DFT results

single Pt atom on Se-deficient freestanding monolayer 1H-WSe₂, one Se atom removed from the top surface
functional: RPBE on r²SCAN+rVV10 geometries
remark: the same calculation in r2SCAN+rVV10 missed its lab check
binding energy (at its deepest site, against the free atom, positive if bound): 4.77 eV
energy relative to the free atom (at the transition state for passing through): 0.47 eV
energy relative to an adatom on the pristine sheet (at its deepest site): -3.03 eV
energy relative to an adatom on the pristine sheet (at the transition state for passing through): 2.20 eV

one V atom on free-standing monolayer 1T-HfSe2 with two Se vacancies, one in each face and as close as they can be
functional: HSE06+rVV10 on r²SCAN+rVV10 geometries
remark: the same calculation in r2SCAN+rVV10 missed its lab check; the empty opening is metastable
binding energy (at its deepest site, against the free atom, positive if bound): 3.53 eV
energy relative to an adatom on the pristine sheet (at its deepest site): -0.82 eV